DFT results

| formula | space group | system | theory | remark | result |
|---|---|---|---|---|---|
| ordered WSe<sub>0.5</sub>Te<sub>1.5</sub> | No. 11 | two-dimensional structure, 1 layer | vdW-DF2 | - | formation energy 0.10 eV per atom |
| Li<sub>2</sub>ThTl<sub>2</sub>S<sub>4</sub> | No. 12 | Bi<sub>S</sub> (next to 1 Li), 1 in 16 | HSE06 | doubtful: it includes the strain energy of another functional's geometry | substitution energy 3.44 eV |
| double perovskite La<sub>2</sub>FeCoO<sub>6</sub> | No. 148 | (11-20) surface plane, 10.9 Å film | HSE06 | - | ionization potential 6.33 eV |
| Ca2MnO4 | Cmce | neutral Mn vacancy, 28-atom cell | PBEsol+U | not the ground state; doubtful: the moment doesn't fit the electron count, so bands are partly filled on this k-mesh | calculated widest gap near the Fermi level 0.756 eV; calculated gap between filled and empty levels 0.000 eV |
| Hf2S | P-3m1 | - | N12 | - | density of states within about 0.4 eV of the Fermi level 0.333 states/eV per atom |
| Ga<sub>2</sub>AlBP<sub>4</sub> | No. 156 | V<sub>Ga</sub><sup>0</sup> (site 1 of 2), 32-atom cell, from the pure elements | WC | doubtful: it includes the strain energy of another functional's geometry | formation energy 3.36 eV |
| AgVF<sub>6</sub> | No. 148 | v<sub>Ag</sub><sup>0</sup>, 32-atom cell | HSE06 | - | calculated widest gap near the Fermi level 1.590 eV; calculated gap between filled and empty levels 0.000 eV; net spin moment of the cell 1 μB; largest spin moment on one atom 0.275 μB |
| V<sub>4</sub>Pd | No. 69 | - | PBEsol | - | lattice constant a 3.062 Å; lattice constant b 4.244 Å; lattice constant c 20.43 Å; density 7.761 g/cm³; mean distance to the nearest neighbour 2.511 Å; shortest distance between two atoms 2.485 Å |